Calculated properties

When Ga5 La1 Ni1 (P4/mmm, no. 123) is calculated with DFT (PBEsol), the electronic density of states near the Fermi level (within about 0.2 eV) is 0.413 states/eV per atom, the VRH shear modulus G is 50.63 GPa, the polycrystalline Young's modulus (Hill) is 126.6 GPa, the elastic stiffness c11 is 165.1 GPa, the elastic stiffness c12 is 39.07 GPa and the elastic stiffness c13 is 47.07 GPa.

When Co2 Ge1 La1 P1 (I4mm, no. 107) is calculated with DFT (PBEsol), the electronic density of states near the Fermi level (within about 0.2 eV) is 0.683 states/eV per atom, the spin polarization P close to the Fermi level is 24.28 %, the VRH shear modulus G is 70.67 GPa, the polycrystalline Young's modulus (Hill) is 178.3 GPa, the elastic stiffness c11 is 238.7 GPa and the elastic stiffness c12 is 66.91 GPa.